{"compound": "TiK2O2S", "space_group": "Cmcm, no. 63", "method": "r2SCAN+rVV10", "K0 [GPa]": 44}
{"compound": "CoY", "space_group": "P63/mmc, no. 194", "method": "r2SCAN", "K0 [GPa]": 76}